First-principles data

With rev-vdW-DF2, we obtain for the reaction Al(N(CH3)2)3* → Al(N(CH3)2)2* + N(CH3)2* on Al/Ni-terminated NiAl(110) precovered with 3.0 (EtCp) per nm² (simulation cell of 1.64 nm² in the surface plane) (remark: the layer rearranges into a higher form than its reference, and a lower one may exist) a r(Al···N) of the scissile bond in the transition structure of 3.31 Å, an imaginary frequency of the transition state (magnitude, rigid slab) of 85 cm-1, a net Bader charge of the adsorbate at the transition state of -0.45 e and a ZPE(TS) − ZPE(reactant state) of 0.04 eV.